DFT results

interstitial O in amorphous In-Ga-Zn oxide (In:Ga:Zn = 2:1:2), charge -1, with O bonded to Ga at 2.06 Å, In at 2.26 Å, In at 2.27 Å; r2SCAN (remark: a learned potential made the glass; a lower form of another sort isn't counted); Bader charge of that O: -0.96 e